Computed values

| compound | space group | case | functional | remark | result |
|---|---|---|---|---|---|
| V4Cr3 | Cm | (010) face, 5.8 Å film | BLYP | - | mean density of states in a window of roughly ±0.2 eV centred on EF 1.485 states/eV per atom |
| Ir3Pt | P4/mmm | (110) face, 3.8 Å film | r²SCAN+SOC | - | work function φ 5.75 eV |
| Ba2Ga3Sn5 | C222 | Al replacing Sn (Al_Sn) (site 1 of 4), 1 in 15 | optB88-vdW | - | mean density of states in a window of roughly ±0.4 eV centred on EF 0.441 states/eV per atom |
| Mo3S5Te | - | sheet | PBEsol | doubtful | ionization energy 5.33 eV |
| CaMn2NP | Cmcm | (100) face, 7.1 Å film | BEEF-vdW | doubtful | work function φ 3.87 eV |
| ordered Mg0.4Zn0.6Se | I-4m2 | - | r2SCAN | - | formation energy per atom -1.08 eV/atom |
| Rb2HgGeSe4 | I-4 | Sr replacing Rb (Sr_Rb) (8-fold site), 1 in 8 | HSE06 | - | theoretical maximum gap around the Fermi energy 1.830 eV; theoretical electronic gap between occupied and empty levels 0.000 eV |
| PtNi2Ga | I-4m2 | (100) face, 3.7 Å film | optB88-vdW | - | mean density of states in a window of roughly ±0.2 eV centred on EF 1.266 states/eV per atom |
| ScAl2 | P6/mmm | (11-20) face, 13.4 Å film | LDA | - | mean density of states in a window of roughly ±0.2 eV centred on EF 0.534 states/eV per atom |
| MgIn8 | I4/mmm | Cu substituting for Mg, 1 in 4 | r2SCAN | - | mean density of states in a window of roughly ±0.4 eV centred on EF 0.430 states/eV per atom |
| Ba3Al2Sn2 | Immm | - | BEEF-vdW | - | mean density of states in a window of roughly ±0.2 eV centred on EF 0.369 states/eV per atom |
| SrSe2 | C2/c | neutral Sr vacancy, 24-atom cell, Se-rich | r2SCAN | - | ΔEf 1.86 eV |